Calculated properties

We ran PBEsol on HSE06 geometries on the indium-gold pair (In(Si)–Au(Si)) in diamond cubic elemental silicon in Fd-3m (charge +1, spin 1/2, about Cs symmetry, nucleus: Si with 3 Si at 2.34 to 2.35 Å and 1 Au at 2.40 Å, with the most spin) (remark: the isotropic part lacks core polarization) and found that its isotropic hyperfine constant a(²⁹Si) is -37.8 MHz and its silicon-29 dipolar hyperfine coupling constant (A∥ − A_iso)/2 is -19.5 MHz.
We ran DD-PBE0 on HSE06 geometries on the gallium-fluorine pair (Ga(Si)–F(C)) in 4H-carborundum in P63mc (4H polytype, charge +1, spin 1/2, on the hexagonal site of Si and the quasi-cubic site of C, about C1 symmetry, nucleus: Si with 4 C at 1.84 to 1.90 Å, 3.14 Å from the atom with the most spin) (remark: this charge is never the stable one; the isotropic part lacks core polarization) and found that its isotropic hyperfine constant a(²⁹Si) is -81.4 MHz and its silicon-29 dipolar hyperfine coupling constant (A∥ − A_iso)/2 is -1.21 MHz.
We ran hybrid DFT (HSE06) on the vacancy-hafnium pair (V(N)–Hf(Si)) in beta-trisilicon tetranitride (charge 0, spin 1/2, on the N site with 3 Si at a mean 1.73 Å, about Cs symmetry, nucleus: Si with 3 N at 1.72 to 1.79 Å, 2.66 Å from the atom with the most spin) (remark: the isotropic part lacks core polarization) and found that its isotropic hyperfine constant a(²⁹Si) is -316 MHz and its silicon-29 dipolar hyperfine coupling constant (A∥ − A_iso)/2 is -25.1 MHz.
When Si on Ga's site next to a vacancy of Ga in zinc-blende GaP in F-43m (charge 0, spin 1, about Cs symmetry, nucleus: Si with 4 P at 2.23 to 2.30 Å, part of the defect, 4.55 Å from the atom with the most spin) is calculated with PBEsol on HSE06 geometries (remark: the isotropic part lacks core polarization), the isotropic hyperfine constant a(²⁹Si) is 2.93 MHz and the silicon-29 dipolar hyperfine coupling constant (A∥ − A_iso)/2 is 0.13 MHz.
When the silicon-chlorine pair (Si(Al)–Cl(O)) in sapphire (aluminium oxide) (charge -1, spin 1/2, about C1 symmetry, nucleus: Si with 3 O at 1.84 to 2.03 Å, part of the defect and with the most spin) is calculated with hybrid DFT (HSE06) (remark: the isotropic part lacks core polarization), the isotropic hyperfine constant a(²⁹Si) is -827 MHz and the silicon-29 dipolar hyperfine coupling constant (A∥ − A_iso)/2 is -78.9 MHz.
We ran r2SCAN on HSE06 geometries on a vanadium substitutional on silicon in disilicon dinitride oxide in Cmc21 (charge -1, spin 1, about C1 symmetry, nucleus: Si with 1 O at 1.64 Å and 3 N at 1.67 to 1.74 Å, 3.0 Å from the atom with the most spin, mean of 2 alike) (remark: the isotropic part lacks core polarization) and found that its isotropic hyperfine constant a(²⁹Si) is -14.4 MHz and its silicon-29 dipolar hyperfine coupling constant (A∥ − A_iso)/2 is -0.78 MHz.
When the vacancy-titanium pair (V(O)–Ti(Hf)) in hafnium orthosilicate in I41/amd (charge -2, spin 1, about Cs symmetry, nucleus: Si with 4 O at 1.58 to 1.65 Å, 3.16 Å from the atom with the most spin) is calculated with DD-PBE0 on HSE06 geometries (remark: the isotropic part lacks core polarization), the isotropic hyperfine constant a(²⁹Si) is -5.88 MHz and the silicon-29 dipolar hyperfine coupling constant (A∥ − A_iso)/2 is -0.48 MHz.
When the silicon-iron pair (Si(Ga)–Fe(Ga)) in monoclinic gallia (charge +1, spin 5/2, on the Ga site with 4 O at a mean 1.84 Å and the Ga site with 6 O at a mean 2.00 Å, about Cs symmetry, nucleus: Si with 4 O at 1.65 Å, part of the defect, 3.29 Å from the atom with the most spin) is calculated with hybrid DFT (HSE06) (remark: the isotropic part lacks core polarization), the isotropic hyperfine constant a(²⁹Si) is -0.69 MHz and the silicon-29 dipolar hyperfine coupling constant (A∥ − A_iso)/2 is -0.40 MHz.
When Co on Si's site in zinc-blende SiGe in F-43m (an ordered alloy, charge -2, spin 3/2, about Td symmetry, nucleus: Si with 4 Ge at 2.39 to 2.41 Å, 3.92 Å from the atom with the most spin, mean of 12 alike) is calculated with r2SCAN on HSE06 geometries (remark: rough, as it's sensitive to the k-mesh; the isotropic part lacks core polarization), the isotropic hyperfine constant a(²⁹Si) is -6.42 MHz and the silicon-29 dipolar hyperfine coupling constant (A∥ − A_iso)/2 is -0.73 MHz.
We ran PBEsol on HSE06 geometries on P on Si's site next to S on O's site in α-quartz SiO2 in P3221 (charge 0, spin 1/2, about C1 symmetry, nucleus: Si with 4 O at 1.61 to 1.63 Å, 3.09 Å from the atom with the most spin) (remark: this charge is never the stable one; the isotropic part lacks core polarization) and found that its isotropic hyperfine constant a(²⁹Si) is -21.9 MHz and its silicon-29 dipolar hyperfine coupling constant (A∥ − A_iso)/2 is -1.09 MHz.
When the nitrogen-lanthanum pair (N(O)–La(Zr)) in zircon-type ZrSiO4 (charge 0, spin 1, about Cs symmetry, nucleus: Si with 3 O at 1.58 to 1.60 Å and 1 N at 1.79 Å, 1.79 Å from the atom with the most spin) is calculated with hybrid DFT (HSE06) (remark: the ground state is unsure; the isotropic part lacks core polarization), the isotropic hyperfine constant a(²⁹Si) is 24.5 MHz and the silicon-29 dipolar hyperfine coupling constant (A∥ − A_iso)/2 is -0.35 MHz.